First-principles data

Calculations on iridarsenite (iridium diarsenide) with r2SCAN yield a calculated direct gap E<sub>g</sub>,dir with spin-orbit coupling included of 1.18 eV.
Calculations on PZT 50/50 (P4mm) with r2SCAN yield a calculated direct gap E<sub>g</sub>,dir with spin-orbit coupling included of 3.07 eV.
Calculations on Mg<sub>3</sub>HgS<sub>4</sub> (Pmn2<sub>1</sub>) with r2SCAN yield a calculated direct gap E<sub>g</sub>,dir with spin-orbit coupling included of 2.66 eV.
With r²SCAN+rVV10, we obtain for Sb<sub>2</sub>OSe<sub>2</sub> (C2/m) a calculated direct gap E<sub>g</sub>,dir with spin-orbit coupling included of 1.11 eV.